Co(0001) (clean surface), surface Co atom (bonded to 9 Co, and to C of the adsorbate; 0.1 Å above the adsorbate-free surface's top heavy atom; one of 6 alike) beside reacted InMe3 (split into CH3In (on Co) and 2 × CH3 (on Co)), adsorbed at an areal density of 1.19/nm² by RPBE ΔSCF on r²SCAN+rVV10 geometries (remark: its lab check passed, but had no case like this; its calibration, in a metal, may not carry over; other products may be lower; about the mean of a spin-split line) -> binding energy Eb of the cobalt 2p3/2 level with respect to the Fermi energy after calibration to one experimental line 778.17 eV